Computed values

crystal; space group; theory; shear modulus [GPa]; Young's modulus [GPa]
MgAs₂; C2/m, monoclinic; r2SCAN+rVV10; 11; 30
Ti₄AlC₂; Cmcm, orthorhombic; DFT (r2SCAN); 115.9; 283
FeB-type YPt; Pnma; r2SCAN+rVV10; 37; 101
GdRuSn; P4/nmm, tetragonal; DFT (r2SCAN); 39; 101
ZrGa₂; Cmmm, orthorhombic; DFT (r2SCAN); 70; 174
CuPdO₂; Pmna, orthorhombic; DFT (r2SCAN); 41; 115
Ta₂WRe; Fm-3m, cubic; DFT (r2SCAN); 126; 328
PbLa₂Se₄; I-42d, tetragonal; r2SCAN+rVV10; 29; 76